DFT results

Within HSE06-D3(BJ)//r2SCAN+rVV10, the reaction O-H* + AlHMe2 → O-AlMe2* + H2 (first ligand exchange) on hydroxylated Al₂O₃(0001) of the α phase, with 15.3 bridging OH groups per nm² (calculated in a cell of 1.37 square nanometers) (remark: other bonds change too) is found to have a computed thin-slab band gap including surface states at the transition state of 5.51 eV, a computed electronic gap of the thin slab model with its surface states following the reaction and release of any volatile product of 5.43 eV, an energy of the slab's highest occupied state with respect to vacuum after reaction and desorption of any gaseous byproduct of -6.42 eV and a post-reaction slab LUMO (vs. vacuum, any volatile product removed) of -0.99 eV.